Compound & System & Theory & Remark & Result \\
\hline
hafnon (HfSiO4) & Ge_Hf defect, charge -2, atom: O with 1 Si at 1.60 Å and 1 Hf at 2.12 Å, 2.2 Å from the defect & DFT-r2SCAN & - & QTAIM atomic charge of O in the ground state -1.49 e; Δq_Bader(O) relative to the pristine bulk 0.00 e \\
bare RuAl (110) substrate & C atom (bonded to 3 C, and to Ru of the surface) of intact adsorbed Ru(EtCp)2, surface concentration Γ = 1.00 nm⁻² & PBEsol ΔSCF on r2SCAN+rVV10 geometries & its lab check passed, but had no case like this; partly dissociated, with a bond stretched by over 18%; at best metastable, as a reacted form is lower & C 1s XPS peak position on a Fermi-referenced binding-energy scale calibrated with one measured line 284.51 eV \\